Computed values

La₃InSe₆ (Cmc2₁, orthorhombic) by r²SCAN+rVV10 → volumetric mass density 5.56 g/cm3, energy relative to competing phases 27 meV/atom, cohesive energy per atom 5.07 eV atom⁻¹
LiNbF₆ (P3̄1c, trigonal) by optB86b-vdW → volumetric mass density 3.08 g/cm3, energy relative to competing phases 76 meV/atom
Pd₆Ge₅Sb (P2₁/m, monoclinic) by DFT (r2SCAN) → volumetric mass density 9.18 g/cm3, energy relative to competing phases 26 meV/atom, cohesive energy per atom 4.27 eV atom⁻¹, N(EF) 0.29 per eV per atom
V₄S₅ (C2/m, monoclinic) by DFT (r2SCAN) → volumetric mass density 3.83 g/cm3, energy relative to competing phases 74 meV/atom, cohesive energy per atom 4.95 eV atom⁻¹
ScTaFe₂ (Fm3̄m, cubic) by DFT (r2SCAN) → volumetric mass density 9.71 g/cm3, energy relative to competing phases 133 meV/atom, cohesive energy per atom 5.32 eV atom⁻¹, N(EF) 0.36 per eV per atom
AlSi₂C₂N (P6₃mc, hexagonal) by DFT (r2SCAN) → volumetric mass density 3.23 g/cm3, energy relative to competing phases 35 meV/atom, cohesive energy per atom 6.20 eV atom⁻¹
Rb₂Na₂Bi₂Si₂O₇(CO₃)₂ (C2, monoclinic) by r²SCAN+rVV10 → volumetric mass density 4.75 g/cm3, cohesive energy per atom 5.16 eV atom⁻¹
CsCuUTeSe2 (Cmcm) by r²SCAN+rVV10 → volumetric mass density 6.24 g/cm3, energy relative to competing phases 19 meV/atom, cohesive energy per atom 4.34 eV atom⁻¹
Cu2NiSn (F-43m) by hybrid DFT (HSE06) → volumetric mass density 9.26 g/cm3, energy relative to competing phases 46 meV/atom
Y₂Sc₂HfN₅ (R3̄m, rhombohedral) by DFT (r2SCAN) → volumetric mass density 6.79 g/cm3, energy relative to competing phases 51 meV/atom, cohesive energy per atom 6.71 eV atom⁻¹, N(EF) 0.13 per eV per atom
Lu₂CrO₆ (P2₁/m, monoclinic) by r²SCAN+U → volumetric mass density 7.22 g/cm3, energy relative to competing phases -27 meV/atom
MoCd7As16 (I222) by DFT (r2SCAN) → volumetric mass density 5.70 g/cm3, energy relative to competing phases 123 meV/atom, cohesive energy per atom 2.50 eV atom⁻¹
ZrNi₂P₂ (I4/mmm, tetragonal) by DFT (r2SCAN) → volumetric mass density 6.97 g/cm3, energy relative to competing phases 101 meV/atom, cohesive energy per atom 5.26 eV atom⁻¹, N(EF) 0.30 per eV per atom
Cd₁₉Te₁₅Se₄ (P3, trigonal) by r²SCAN+rVV10 → volumetric mass density 5.62 g/cm3, energy relative to competing phases 36 meV/atom, cohesive energy per atom 2.45 eV atom⁻¹
Sc₉V₆C₁₄ (C2/m, monoclinic) by DFT (r2SCAN) → volumetric mass density 4.40 g/cm3, energy relative to competing phases 12 meV/atom, cohesive energy per atom 6.53 eV atom⁻¹, N(EF) 0.34 per eV per atom
Fe₄B₆O₁₃ (I4̄2m, tetragonal) by r²SCAN+U+rVV10 → volumetric mass density 3.88 g/cm3, energy relative to competing phases -20 meV/atom
Rb₄PbO₄ (P1̄, triclinic) by DFT (r2SCAN) → volumetric mass density 4.83 g/cm3, energy relative to competing phases -78 meV/atom, cohesive energy per atom 3.27 eV atom⁻¹
CsAg2PaTe2S2 (C2/m) by DFT (r2SCAN) → volumetric mass density 5.93 g/cm3, energy relative to competing phases 9 meV/atom, cohesive energy per atom 3.96 eV atom⁻¹
Li₃CuCd₆ (P2₁/m, monoclinic) by r²SCAN+rVV10 → volumetric mass density 7.07 g/cm3, energy relative to competing phases 40 meV/atom, cohesive energy per atom 1.84 eV atom⁻¹, N(EF) 0.29 per eV per atom
X2-Y₂SiO₅ by DFT (r2SCAN) → volumetric mass density 4.42 g/cm3, energy relative to competing phases -36 meV/atom, cohesive energy per atom 7.03 eV atom⁻¹; vs lab value: density = 4.54 g/cm³
RbAg₂I₃ (Pnma, orthorhombic) by r²SCAN+rVV10 → volumetric mass density 5.12 g/cm3, energy relative to competing phases 7 meV/atom, cohesive energy per atom 2.67 eV atom⁻¹
Ag₈Ru₈O₂₇ (P1, triclinic) by DFT (r2SCAN) → volumetric mass density 6.91 g/cm3, energy relative to competing phases 15 meV/atom, cohesive energy per atom 4.23 eV atom⁻¹, N(EF) 0.29 per eV per atom
La2ThScNi4 (Pm) by DFT (r2SCAN) → volumetric mass density 7.95 g/cm3, energy relative to competing phases 10 meV/atom, cohesive energy per atom 4.91 eV atom⁻¹, N(EF) 0.72 per eV per atom
Ti₂Nb₄Cd₄Al₂C₃ (R3̄m, rhombohedral) by r²SCAN+rVV10 → volumetric mass density 7.11 g/cm3, energy relative to competing phases -7 meV/atom, cohesive energy per atom 5.38 eV atom⁻¹, N(EF) 0.32 per eV per atom
La₆Mg₂₀In₃ (R3̄m, rhombohedral) by DFT (r2SCAN) → volumetric mass density 3.64 g/cm3, cohesive energy per atom 2.45 eV atom⁻¹
Sr39NdCu15HgO64 (P1) by r²SCAN+U → volumetric mass density 5.57 g/cm3, energy relative to competing phases 51 meV/atom
CaMg3Te4 (R-3m) by DFT (r2SCAN) → volumetric mass density 4.65 g/cm3, energy relative to competing phases 60 meV/atom, cohesive energy per atom 3.25 eV atom⁻¹
Zr₁₁N₁₂ (P3̄1m, trigonal) by DFT (r2SCAN) → volumetric mass density 6.58 g/cm3, energy relative to competing phases 296 meV/atom, cohesive energy per atom 6.83 eV atom⁻¹, N(EF) 0.20 per eV per atom
YAl₃C₃ (Pnma, orthorhombic) by DFT (r2SCAN) → volumetric mass density 3.90 g/cm3, energy relative to competing phases -82 meV/atom, cohesive energy per atom 5.83 eV atom⁻¹
YZrRe₂Os₂ (C2/m, monoclinic) by DFT (r2SCAN) → volumetric mass density 14.66 g/cm3, energy relative to competing phases -3 meV/atom, cohesive energy per atom 7.23 eV atom⁻¹, N(EF) 0.64 per eV per atom
ScZrMnAl₃ (P3̄m1, trigonal) by DFT (r2SCAN) → volumetric mass density 4.27 g/cm3, energy relative to competing phases 1 meV/atom, cohesive energy per atom 4.48 eV atom⁻¹, N(EF) 0.39 per eV per atom
Pd₁₅Se₂ (Cmmm, orthorhombic) by DFT (r2SCAN) → volumetric mass density 10.89 g/cm3, energy relative to competing phases 22 meV/atom, cohesive energy per atom 4.00 eV atom⁻¹, N(EF) 0.79 per eV per atom